DFT results

GaAlSb$_2$ (space group Cm) by RPBE+D3 (remark: doubtful: it includes the strain energy of another functional's geometry) -> E$_{form}$ -0.16 eV per atom